compound & case & method & remark & Pd 3d5/2 core-level binding energy (CLBE, Fermi-level reference, aligned to one measured peak) [eV] & ΔE$_B$(Pd 3d5/2) relative to the substrate line [eV] \\
\hline
clean Pd(111) & surface Pd atom (bonded to 9 Pd, and to Cl of the adsorbate; 0.1 Å above the adsorbate-free surface's top heavy atom; one of 6 alike) beside the adsorbed product of the step WCl5 → WCl4* + Cl*, adsorbed at an areal density of 0.95/nm² & PBEsol ΔSCF on r2SCAN+rVV10 geometries & its lab check passed, but had no case like this; the product may have lower forms & 334.93 & -0.16 \\